First-principles data

Rh (Fm-3m), under a constant hydrostatic pressure of 8 GPa, in tension along [100], other stresses relaxed, stress and strain counted from the hydrostatic state | r2SCAN (remark: run without spin, though a magnetic state lies lower at the highest stress) | interatomic distance for the most elongated Rh–Rh neighbor pair under 0% tensile strain 2.663 angstrom | interatomic distance for the most elongated Rh–Rh neighbor pair under 1% tensile strain 2.673 angstrom | interatomic distance for the most elongated Rh–Rh neighbor pair under 2.5% tensile strain 2.687 angstrom | interatomic distance for the most elongated Rh–Rh neighbor pair under 5% tensile strain 2.713 angstrom | interatomic distance for the most elongated Rh–Rh neighbor pair under 7.5% tensile strain 2.739 angstrom | interatomic distance for the most elongated Rh–Rh neighbor pair under 10% tensile strain 2.768 angstrom